{"compound": "orthorhombic Ho3GaS6", "space_group": "#36", "method": "r²SCAN", "atomic volume [Å³ per atom]": 22}
{"compound": "AlMoF6", "space_group": "C2/m", "method": "r2SCAN+U", "E_f [eV/atom]": -3.2}
{"compound": "Cs2TlScF6", "space_group": "Fm-3m", "method": "r2SCAN0", "atomic volume [Å³ per atom]": 20}
{"compound": "monoclinic CoMn2Fe3O8", "space_group": "#8", "method": "r²SCAN", "calculated minimum direct band gap [eV]": 0.42}
{"compound": "monoclinic CONS", "space_group": "#15", "method": "r2SCAN+D4", "magnetic moment per atom [μB/atom]": 0.0}
{"compound": "double perovskite La2CoTiO6", "method": "r2SCAN+U", "E_f [eV/atom]": -3.3}
{"compound": "monoclinic Pb2MnTeO6", "space_group": "#12", "method": "r2SCAN+U", "E_f [eV/atom]": -1.5}
{"compound": "monoclinic Cs3AgO2", "space_group": "#15", "method": "HSE", "calculated E_gap [eV]": 2.6}
{"compound": "tetragonal ScTi2VZn2", "space_group": "#123", "method": "GGA-PBE", "magnetic moment per atom [μB/atom]": 0.0}
{"compound": "CsBaLaWO6", "space_group": "F-43m", "method": "r²SCAN", "mass density [g/cm3]": 7.00, "energy relative to the most stable decomposition products [meV per atom]": 65, "cohesion energy [eV/atom]": 6.03}
{"compound": "monoclinic KCu2H3O2(SeO4)2", "space_group": "#12", "method": "constrained RPA (on PBEsol's bands without spin)", "ion-to-ion electron-transfer cost over the orbitals' spread due to hopping": 5.18, "U_cRPA/W for the frontier d states": 5.50, "constrained-RPA on-site interaction U for the frontier d manifold [eV]": 2.7}
{"compound": "hexagonal RaMo3Sb3", "space_group": "#176", "system": "double counting: fixed, kelvin: 600", "method": "PBEsol+DMFT at 600 K with a fixed double counting, paramagnetic", "Eg (DMFT, paramagnetic) [eV]": 0.0, "mass renormalisation factor within DMFT": 1.1, "γ_DMFT per f.u. [mJ/(mol K²)]": 13.3, "DMFT long-time local moment along one axis in the paramagnetic state, maximum over sites [μB]": 0.1, "maximum root-mean-square z component of the instantaneous local moment in DMFT [μB]": 1.77}